DFT results

Gd₃O₆Y (21-34) (space group No. 148), outermost layer GdO₂, subsurface Gd, from the bulk band edges / r2SCAN / valence band maximum below the vacuum level: 5.12 eV
ordered Mg₀.₇₅Zn₀.₂₅Te (space group No. 215), Zn_Mg, at the chemical potential limit most favorable to the defect / r2SCAN+rVV10 with HSE06 band edges / ΔEf(q = +2) with the Fermi energy at the VBM: 0.88 eV / ΔEf(q = 0) with the Fermi energy at the VBM: 0.06 eV
IrMgPdSn (110) (space group No. 216), outermost layer IrMgPdSn, subsurface IrMgPdSn / r2SCAN / specific surface energy: 1.04 J/m2
CaIr₂P₂ (10-11) (space group No. 154), outermost layer P, subsurface Ir, from the bulk band edges / HSE06 / valence band maximum below the vacuum level: 4.81 eV
yttrium molybdate (space group No. 113), Cl_O, 8f (0.04, 0.81, 0.1) / r2SCAN with HSE06 band edges / ZPL for capture of a valence-band hole (initial charge state 0): 4.00 eV / Franck–Condon relaxation energy on hole trapping by the 0 charge state: 1.16 eV / avg. phonon energy (h⁺ capture at q = 0): 77 meV / classical NMP hole-capture barrier (initial charge state 0): 1.76 eV / PL band maximum ħω_max for radiative capture of a VBM hole in charge state 0: 2.85 eV / luminescence band width at 300 K for capture of a hole by the defect with charge 0: 0.74 eV
ZnₓMg₁₋ₓGeAs₂ (x = 0.125) (space group No. 122), configurationally random alloy / r2SCAN / mean nearest-neighbour Zn–As distance: 2.50 angstrom / mean nearest-neighbour Mg–As distance: 2.61 angstrom
AgInSSe (space group No. 9) / r2SCAN+rVV10 / enthalpy of formation: -0.53 eV/atom
AlBCu₂S₄ (space group No. 82), Ni_Cu, 2c lattice site at (0, 0.5, 0.25) in reduced coordinates / r2SCAN with HSE06 band edges / luminescence band width at 300 K for capture of a hole by the defect with charge -1: 0.24 eV
DyN₃O₉ (space group No. 14) / r2SCAN+rVV10 / interlayer spacing in the crystal: 10.84 angstrom / shortest interlayer contact: 2.91 angstrom
ordered Hf₀.₅Zr₀.₅O₂ (space group No. 2), neutral V_O, Wyckoff 2i, x = 0.05, y = 0.76, z = 0.98, oxygen-rich growth / r2SCAN / ΔEf without atomic relaxation: 6.70 eV / ΔM_net: 0.0 μB
Au₂Ca (001) (space group No. 74), outermost layer Ca, subsurface 2 Au / r2SCAN / specific surface energy: 0.95 J/m2
ordered Sr₀.₅Ca₀.₅P (space group No. 189), S_P, 4h site at (1/3, 2/3, 0.31) / HSE06 / trap level Et − Ev (1+/0): 0.29 eV / trap depth Ec − Et (1+/0): 0.84 eV / trap level Et − Ev (0/1-): 0.36 eV / trap depth Ec − Et (0/1-): 0.77 eV